First-principles data

A surface Ni atom (bonded to 4 Si, and to F of the adsorbate; 0.2 Å above the adsorbate-free surface's top heavy atom) beside reacted MoF6 (split into F4Mo (on Ni and Si) and 2 × F (on Si)) on bare NiSi (010) substrate (Pnma axes, b < a, c) (adsorbed at an areal density of 0.89/nm²) was studied in r2SCAN+rVV10 (remark: the thin slab distorts; the surface is metastable, as it has a lower form; other products may be lower), where its minimum bond distance r_min(Ni–Si) equals 2.28 angstrom, its length of the longest nickel–silicon bond equals 2.42 angstrom and its d(Ni–F_ads) equals 2.06 angstrom.